DFT results

ScNiSi3 [Cmmm], r2SCAN structure, axes c < a < b / LAK / a-axis ρ₀λ figure of merit in the constant-mean-free-path approximation: 14.4 ×10⁻¹⁶ Ω m² / (ρ₀λ)_b, constant mean free path: 48.1 ×10⁻¹⁶ Ω m² / c-axis ρ₀λ figure of merit in the constant-mean-free-path approximation: 15.0 ×10⁻¹⁶ Ω m² / ρλ product (constant mean free path, from the direction-averaged conductivity): 19.1 ×10⁻¹⁶ Ω m²
Mo(110) slab with an adatom, added Mo atom (originally bonded to 4 Mo) carrying 1 acac, 1.75 nm² surface cell / r2SCAN+rVV10 (remark: a state may be metastable) / q_Bader(Mo): 0.58 e / combined Bader charge of the ligands: -1.67 e / outward displacement of the Mo atom: 0.03 angstrom / bond length from the Mo atom to its nearest bonded surface atom: 2.43 angstrom / number of remaining Mo–surface bonds: 4